compound, symmetry, system, theory, remark, surface energy [J/m2], measured
PdPtSi (palladium platinum silicide), "Pnma, No. 62", (210) facet, r²SCAN, -, 1.4, -
Ti2IrCuSn2 intermetallic, "I-42d, No. 122", (213) facet, r²SCAN, may be polar, 1.9, -
Ag2Cd3Cl8, R-3m, (0001) surface, r2SCAN+rVV10, -, 0.1, -
LuCoIr2B2 (lutetium cobalt iridium boride), "Cmmm, No. 65", "(021) facet, ISPIN = 1", r²SCAN, -, 2.3, -
NbRuBi intermetallic, "F-43m, No. 216", (100) facet, r2SCAN+rVV10, may be polar, 2.2, -
ThAcB2C2, "C2/m, No. 12", (11-2) facet, r²SCAN, -, 0.9, -
PdHg2 intermetallic, "P4/mmm, No. 123", (100) facet, r²SCAN, -, 0.6, -
Co4Y3Ge2Si2, "I4/mmm, No. 139", (001) facet, r²SCAN, -, 0.7, -
θ-tantalum nitride, -, (30-31) facet, r2SCAN+rVV10, -, 3.6, -
AcIr3B2, Cmcm, (010) surface, r²SCAN, -, 1.3, -
yttrium thiophosphate, "C2/m, No. 12", (111) facet, r2SCAN+rVV10, perhaps lowered by a distortion, 0.2, -
BaSc2Ti3Ru4, P4/nmm, (001) surface, r²SCAN, -, 0.3, -
K2Pd7Sb2 (potassium palladium antimonide), "P321, No. 150", (0001) facet, r2SCAN+rVV10, -, 0.2, -
CeTh3, Pm-3m, (100) surface, PBE, -, 1.1, -
Ba3IrC, Immm, (103) surface, r2SCAN+rVV10, perhaps lowered by a distortion, 0.4, -
RhSbF8, "C2/m, No. 12", (001) facet, r2SCAN+rVV10, -, 0.1, -
BiTaBr6 (bismuth tantalum bromide), "P-6m2, No. 187", (0001) facet, optB86b-vdW, perhaps lowered by a distortion, 0.1, -
gamma-gallium, -, (201) facet, r²SCAN, -, 0.6, Ga (Cmce): mean surface energy 0.767 J/m² (283 to 293 K)
PaNdN2Se, "Pnnm, No. 58", (011) facet, r²SCAN, -, 0.9, -
BaNbS3 (barium niobium sulfide), "P63/mmc, No. 194", (11-20) facet, r²SCAN, -, 0.3, -
Pt7Rh2Te8 (platinum rhodium telluride), "R-3m, No. 166", (0001) facet, r2SCAN+rVV10, -, 0.7, -
PaHfTc2 intermetallic, "Fm-3m, No. 225", (100) facet, r2SCAN+rVV10, -, 2.1, -
La2Sb (lanthanum antimonide), "I4/mmm, No. 139", (112) facet, r2SCAN+rVV10, -, 0.9, -
LiIrB (lithium iridium boride), "Fddd, No. 70", (100) facet, PBE, -, 1.7, -